Calculations on PbCd8Ag4 in I4/mmm with r2SCAN meta-GGA yield a bulk modulus K of 71 GPa. With DFT (PBEsol), we obtain for tetragonal PtO a bulk modulus K of 213 GPa. Calculations on Ti3SiN2 in P6_3/mmc with r2SCAN meta-GGA yield a bulk modulus K of 219 GPa. Calculations on Ti3CuN in Cmcm with r2SCAN meta-GGA yield a bulk modulus K of 175 GPa. Calculations on Ge3Sb4O12 in I-43d with r2SCAN+rVV10 yield a bulk modulus K of 46 GPa. Calculations on Nb3YO9 in C2/c with r2SCAN meta-GGA yield a bulk modulus K of 21 GPa. With r2SCAN meta-GGA, we obtain for MgBa2F6 in I4/mmm a bulk modulus K of 68 GPa. With r2SCAN meta-GGA, we obtain for YEu in P-3m1 a bulk modulus K of 28 GPa. Calculations on LaLi3As2 in P-3m1 with r2SCAN meta-GGA yield a bulk modulus K of 54 GPa. Calculations on SrB2S4 in R-3 with r2SCAN+rVV10 yield a bulk modulus K of 32 GPa. With r2SCAN+rVV10, we obtain for Zr3NbC4 in R-3m a bulk modulus K of 254 GPa. Calculations on Heusler Pd2LiGe with r2SCAN meta-GGA yield a bulk modulus K of 135 GPa. Calculations on NiGa7Si8O28 in P1 with r2SCAN meta-GGA yield a bulk modulus K of 128 GPa. With r2SCAN meta-GGA, we obtain for AlPt2Ca2 in Fdd2 a bulk modulus K of 78 GPa. With r2SCAN+rVV10, we obtain for MgK2Se2 in Ibam a bulk modulus K of 25 GPa. With r2SCAN meta-GGA, we obtain for Sn3Au2 in P6_3/mmc a bulk modulus K of 79 GPa. Calculations on BiMnO5As in P-1 with r2SCAN+U yield a bulk modulus K of 61 GPa. With r2SCAN meta-GGA, we obtain for MgKP in P4/nmm a bulk modulus K of 33 GPa. With r2SCAN+rVV10, we obtain for Ta2BaKO6 in Fm-3m a bulk modulus K of 208 GPa. Calculations on Rb2Sb4S7 in P2_1/c with r2SCAN meta-GGA yield a bulk modulus K of 17 GPa. With r2SCAN meta-GGA, we obtain for SmK2F5 in Pnma a bulk modulus K of 39 GPa. With r2SCAN meta-GGA, we obtain for ordered TiGe1.5Si0.5 in Pmma a bulk modulus K of 120 GPa. With r2SCAN meta-GGA, we obtain for Ti3AlNaO8 in Cm a bulk modulus K of 194 GPa. With r2SCAN+rVV10, we obtain for Sc3GeSe2 in Fddd a bulk modulus K of 86 GPa.